Simulation summary

crystal & symmetry & case & functional & remark & core-level Sn 3d binding-energy shift (relative to Sn on Hf's site at charge 0) [eV] \\
\hline
monoclinic HfO2 & P21/c & Sn on Hf's site next to interstitial N, charge -3, on the O site with 3 Hf at 2.04 to 2.14 Å, atom: Sn with 6 O at 2.04 to 2.32 Å and 1 N at 2.14 Å, part of the defect & PBEsol ΔSCF on r2SCAN geometries & such values missed their lab check, which had only other elements & -0.85 \\